HSE06 hybrid DFT gives rhombohedral ZnPb3S3Se in R3m a computed minimum vertical band gap of 0.910 eV. DFT (PBEsol) gives orthorhombic silver iron tin sulfide Ag2FeSnS4 in Fmm2 (+1% isotropic strain within the (001) plane) a d_max from Fe to its first coordination shell of 2.255 angstrom and an εzz (z normal to the (001) plane) of -1.374 %. BEEF-vdW gives triclinic Pd-Pt compound Pd2Pt13 in P-1 a computed band gap Eg of 0.00 eV. r2SCAN meta-GGA predicts that orthorhombic Fe-Pt compound Fe7Pt in Pmmm has a formation energy per atom of -0.10 eV/atom.